DFT results

| Formula | Space group | Case | Theory | Remark | ¹⁹⁵Pt principal hyperfine coupling constant (smallest in magnitude) [MHz] | Principal component of A(¹⁹⁵Pt) with the middle absolute value [MHz] | ¹⁹⁵Pt principal hyperfine coupling constant (largest in magnitude) [MHz] | Core-polarisation contribution to the ¹⁹⁵Pt Fermi-contact hyperfine constant [MHz] |
|---|---|---|---|---|---|---|---|---|
| rutile TiO2 | P42/mnm | Pt on Ti's site, charge +2, spin 1, about C1 symmetry, nucleus: Pt with 6 O at 1.91 to 1.97 Å, part of the defect, 1.91 Å from the atom with the most spin | HSE06 | transition-metal guests' couplings missed their lab check; much of the isotropic part may be the PAW potential's error; the orbital term is left out, and may be large | -362 | -538 | -547 | -501 |